Simulation summary

silicon monotelluride (space group C2, #5)
functional: r2SCAN and r2SCAN+rVV10
optical dielectric constant: 10.4
vibrational part of the static dielectric constant: 2.20
refraction index: 3.22
linear birefringence: 0.839
sub-gap reflectivity R: 0.277
high-frequency polarizability α∞: 11.2 Å³ per formula unit

gallium(II) bromide (space group Pnna, #52)
functional: HSE06
optical dielectric constant: 3.87
refraction index: 1.97
linear birefringence: 0.087
sub-gap reflectivity R: 0.106
high-frequency polarizability α∞: 10.7 Å³ per formula unit

barium tetrafluoroborate (space group R-3m, #166)
functional: HSE06
optical dielectric constant: 1.96
refraction index: 1.40
linear birefringence: 0.015
sub-gap reflectivity R: 0.028
high-frequency polarizability α∞: 8.10 Å³ per formula unit

BaMo(PO4)2 (space group P-1, #2)
functional: HSE06
optical dielectric constant: 3.11
refraction index: 1.76
linear birefringence: 0.081
sub-gap reflectivity R: 0.076
high-frequency polarizability α∞: 16.8 Å³ per formula unit